Crystal & System & Functional & Remark & Initial-state O 1s binding-energy shift (relative to its element's mean in the defect-free film) [eV] & Initial-state O 1s binding-energy shift (relative to the same atom without the defect) [eV] \\
\hline
amorphous indium-gallium oxide (1:2 In:Ga) & O atom (bonded to 1 In and 2 Ga; 2.61 Å from the defect) at interstitial H (charge -1; as H on metal; nearest metals Ga at 1.6 Å, Ga at 2.2 Å, Ga at 2.6 Å, In at 2.8 Å and Ga at 3.1 Å) & r2SCAN meta-GGA & not checked against measurements; a learned potential made the glass; usually not the lowest form at this charge; without the cell's charged background, about 0.2 eV higher per unit of positive charge; with the core hole its sign may differ & -0.70 & -0.08 \\
amorphous gallium-zinc oxide (1:1 Ga:Zn) & O atom (bonded to 2 Ga and 1 Zn; 2.81 Å from the defect) at an O vacancy (charge +2; the missing O was bonded to 2 Ga and 1 Zn; nearest metals Ga at 2.0 Å, Ga at 2.1 Å, Zn at 2.1 Å, Ga at 2.2 Å and Ga at 3.2 Å) & r2SCAN meta-GGA & not checked against measurements; a learned potential made the glass; includes a lasting rearrangement of the glass; without the cell's charged background, about 0.2 eV higher per unit of positive charge; with the core hole its sign may differ & -0.14 & -0.23 \\